Calculated properties

gaseous SiH2I2, name: diiodosilane; ωB97X-D3(BJ); Si(center)–H(ligand) distance: 1.473 Å; Si(center)–I(ligand) distance: 2.410 Å; hydrogen–silicon–hydrogen angle: 112 °; θ_H-Si-I: 109 °; iodine–silicon–iodine angle: 111 °
TiN(111), with a full layer of O in the places of the next N, and H on one O in three, O atom (bonded to 3 Ti of the surface) of reacted O3 (split into O (on Ti) and O2 (on Ti)), coverage 1.08 per nm²; RPBE ΔSCF on r²SCAN+rVV10 geometries (remark: its lab check passed, but had no case like this; an idealized termination; other products may be lower); Fermi-referenced O 1s XPS binding energy calibrated to a single measured peak: 530.50 eV
an O vacancy with added F near the interface of amorphous Al2O3 on bixbyite In2O3(001), 7.3 Å into the bixbyite In2O3 from interface 1; HSE (remark: one site in one model); net spin moment of the cell at charge +1: 0.00 μ_B; shortest bond distance from the F atom, to a neighbouring In, charge state +1: 2.217 Å; IAO charge of the F atom, charge state +1: -0.50 e
HfZrO4 in P-1, C on Hf's site, an ordered alloy; r²SCAN with HSE06 band edges (remark: a charge may not be stable; the host's gap may be too narrow); (-/2-) double acceptor level above the valence band: 4.55 eV; (-/2-) double acceptor level below the conduction band: 0.82 eV
hydroxylated α-Al2O3(0001), with 15.3 bridging OH per nm², band of the O-H stretch of weakly hydrogen-bonded OH bonded to two Al (one mode per cell) at the reacting site before the step O-HfCl3* + H2O → O-HfCl2(OH)* + HCl (earlier: HfCl4 binds at O-H and loses Cl as HCl), 1.4 nm² cell; rev-vdW-DF2 (remark: not checked against measurements); integrated IR absorption intensity per cell, polarised along the surface normal: 66 km/mol
cyclo[C(O)CCHCH2CCHCHCH2]_ad + O_ad → cyclo[C(O)CCHCHCCHCHCH2]_ad + OH_ad on the (211) surface of Rh; harmonic transition-state theory on RPBE//rev-vdW-DF2; log₁₀(k1/s⁻¹), forward step, per site with θ = 1 for each adsorbed reactant, T = 200 °C: -0.5; log₁₀(k1/s⁻¹), forward step, per site with θ = 1 for each adsorbed reactant, T = 300 °C: 1.8; log₁₀(k1/s⁻¹), forward step, per site with θ = 1 for each adsorbed reactant, T = 400 °C: 3.4; log10 of the reverse rate coefficient in s⁻¹ per surface site at 300 °C, for unit coverages of the reacting species: -1.5
silanol-terminated SiO2 (α-cristobalite, (101) face) with 4.9 single ≡Si–OH sites per nm², W atom (in F5W; bonded to 5 F, and to O of the surface) of the adsorbed product of the step O-H* + WF6 → O-WF5* + HF, coverage 0.61 per nm²; r²SCAN ΔSCF on r²SCAN+rVV10 geometries (remark: its lab check passed, but had no case like this; its calibration, in a metal, may not carry over; the product may have lower forms; less sure, as electrons probably drifted into a level that the hole pulls down; functionals disagree widely; less sure for a transition metal in a compound); tungsten 4f7/2 ionisation energy referred to the adsorbate-free surface's vacuum level after calibration against a single measured line: 44.11 eV
monoclinic (P21/c) HfO2 with In on 6.25% of the cation sites and compensating vacancies on 1.56% of the O sites, clamped to the polar phase's (111) plane at 0% biaxial strain, in its own lowest orientation, one quasi-random Hf30In2O63 cell; r²SCAN+rVV10 (remark: not checked against measurements; the monoclinic phase is strongly distorted); pseudocubic short-axis length: 5.053 Å; pseudocubic lattice parameter bpc, with apc ≤ bpc ≤ cpc: 5.166 Å; maximum pseudocubic lattice parameter: 5.389 Å
non-crystalline InGaZnO4 formed by cooling at 3 kelvin per picosecond, Ga atom (bonded to 4 O; 3.87 Å from the defect) at an O vacancy (charge 0; the missing O was bonded to 2 In and 1 Zn; nearest metals Zn at 1.6 Å, In at 1.9 Å, In at 1.9 Å, Ga at 3.3 Å and Zn at 3.6 Å); r²SCAN (remark: not checked against measurements; a learned potential made the glass; with the core hole its sign may differ); initial-state gallium 1s core-electron binding energy minus its mean value in the film without defects: -0.55 eV; ΔEB(Ga 1s, initial state) with respect to the same site in the defect-free cell: 0.01 eV
dissociative electron attachment to gas-phase CH3CF2CH3 producing CH3CF2⁻ and CH3, parent molecule: 2,2-difluoropropane; ωB97M-V//ωB97X-D3(BJ) (remark: not checked against measurements); reaction threshold energy from thermochemistry at 0 K: 3.34 eV
polar o-HfO2 with 6.25% of the cations replaced by Y and 1.56% of the O sites left vacant as compensation, stress-free, one quasi-random Hf30Y2O63 cell, uniform polarization reversal with the polar and spacer layers swapping roles; DFT-LDA (remark: not checked against measurements); energy offset of the reversed-polarization state from the starting state, without dopant migration: 18.1 meV per formula unit; spontaneous polarization Ps (half the switched charge along c): 51.4 μC cm⁻²
solid Ru(C5H4Me)(CO)2I, molecular crystal, space group P-1, 2 formula units per primitive cell; r²SCAN+rVV10//rev-vdW-DF2 (remark: the same calculation in rev-vdW-DF2 missed its lab check on differences between like compounds); energy of sublimation in the static-lattice approximation: 110.4 kJ mol⁻¹; molar enthalpy of sublimation at T = 298 K: 105.6 kJ mol⁻¹
a Ga dangling bond (backed by three N) near the interface of SiO2 on the polar faces of Al0.25Ga0.75N, 0.6 Å into the Al0.25Ga0.75N from interface 1, the metal face, (0001), of Al0.25Ga0.75N against SiO2, total charge 0, reaction: Ga• + H2O → Ga-OH + H; LC-ωPBE + transition-state theory with a kT/h prefactor (remark: one path at one site in one model; the released atom ends up bonded, not free; an end point may not be fully relaxed; may include a change elsewhere in the stack; more than one step, with one saddle converged; the reactants have a lower arrangement; no saddle lies above both ends; not checked against measurements); log10 of the ZPE-corrected forward rate constant in s⁻¹ at 125 °C: -8.9; log10 of the ZPE-corrected forward rate constant in s⁻¹ at 400 °C: 0.3
a-HfO2 with a surface OH coverage of 6.7 per nm², reaction O-H* + HfCp2Cl2 → O-Hf(C5H5)Cl2* + CpH (HfCp2Cl2 = dichlorobis(cyclopentadienyl)hafnium) at a full inhibitor layer of (dimethylamino)trimethylsilane (bound by SiMe3(NMe2) + H* → SiC3H9* + C2H7N; 2.5 per nm²), 1.19 nm² cell, gas at 10 Pa; transition-state theory on optB88-vdW//r²SCAN+rVV10 (remark: not checked against measurements; from a constrained structure, not a true saddle; one patch of a glass that a learned potential made; with estimated vibrations); decadic logarithm of the rate coefficient in s⁻¹ for reaction out of the adsorbed state at 250 °C: -15.2
bare (0001) face of ruthenium, tricarbonyl(1,3-cyclohexadiene)ruthenium adsorbed on a full inhibitor layer of ethanol (bound by EtOH → C2H5O* + ½ H2; 5.7 per nm²), less one molecule per cell,, 1.57 nm² cell; transition-state theory on optB88-vdW//r²SCAN+rVV10 (remark: not checked against measurements; it binds more strongly between the inhibitors; with estimated vibrations); activation energy of non-dissociative desorption at 250 °C (Arrhenius): 0.76 eV; 150 °C rate constant for desorption as the intact molecule, as log10(k/s⁻¹): 8.9; 250 °C rate constant for desorption as the intact molecule, as log10(k/s⁻¹): 10.7; 350 °C rate constant for desorption as the intact molecule, as log10(k/s⁻¹): 11.9
gaseous Rh(acac)(C2H4)⁻, doublet, anion of: (acetylacetonato)(ethylene)rhodium; ωB97X-D3(BJ); ZPE correction: 4.464 eV
H-covered Si0.5Ge0.5(100)(2×1) (two H per dimer, one on each atom), recoil ejection of GeH from the surface, kick along the outward normal to the group GeH as a whole, which has 1 Ge-Ge and 2 Ge-Si bonds to the surface and whose Ge lies 1.46 Å below the highest atom, 1.22 nm² cell at 0 K; r²SCAN molecular dynamics (remark: not checked against measurements); threshold energy for recoil ejection: 9.06 eV; threshold recoil energy normalized to the frozen-atom removal energy: 1.45
amorphous In-Ga-Zn-O (In:Ga:Zn = 4:2:3), Zn atom (bonded to 5 O; 3.40 Å from the defect) at an O vacancy (charge +2; the missing O was bonded to 2 In and 1 Ga; nearest metals In at 2.3 Å, In at 2.3 Å, Ga at 2.4 Å, Zn at 2.6 Å and Zn at 3.4 Å); LAK on r²SCAN geometries (remark: such values missed their lab check; a learned potential made the glass); ⁶⁷Zn C_Q: 13.3 MHz
W on Mo's site beside a vacancy of S in free-standing monolayer 2H-MoS2; rev-vdW-DF2; q at EF = E_VBM + Eg/2: 0.00 e
a single Ag adatom on Pt(111); r²SCAN+rVV10 (remark: this method missed its lab check on barriers; the program warned about an electronic state); adatom migration barrier for hopping in the most favourable direction: 0.126 eV
gaseous Rh(acac)⁻, doublet, anion of: (acetylacetonato)rhodium; ωB97M-V//ωB97X-D3(BJ) (remark: a ground state's spin is unsure; spin-contaminated); ΔE_elec (quartet − doublet): 0.08 eV
Ga2O3 in the amorphous phase, Ga atom (bonded to 6 O; to 5 O without the defect; 3.86 Å from the defect) at an O vacancy holding two H (charge 0; as two H on metals; the missing O was bonded to 3 Ga; nearest metals Ga at 1.7 Å, Ga at 1.9 Å, Ga at 2.1 Å, Ga at 2.9 Å and Ga at 3.2 Å); r²SCAN (remark: such values missed their lab check; a learned potential made the glass); ⁷¹Ga NMR quadrupolar coupling parameter C_Q: 29.2 MHz; ηQ: 0.15
Cu in Fm-3m, free-standing [100] NW (diameter 0.75 nm), 14 atoms per repeat, 300 K, current along the wire; RPBE on rescaled r²SCAN geometries (remark: not checked against measurements); Sharvin conductance at a Fermi-level offset of -0.2 eV: 4.17 G₀; Sharvin conductance at a Fermi-level offset of -0.1 eV: 5.49 G₀; Sharvin conductance at a Fermi-level offset of +0.1 eV: 7.90 G₀; Sharvin conductance at a Fermi-level offset of +0.2 eV: 7.47 G₀
Al2O3 layer on the (001) surface of silicon, Al atom (bonded to 4 O at 1.67 to 1.83 Å; 1.6 Å into the amorphous Al2O3 from the interface) in a stack; r²SCAN ΔSCF on HSE06 geometries (remark: atoms' shifts narrowly missed their lab check; one small model of the interface; the frozen core made Al's shifts 12% off in test molecules); core-level shift (CLS) of Al 2p from its mean binding energy at interior sites of the amorphous Al2O3: -0.88 eV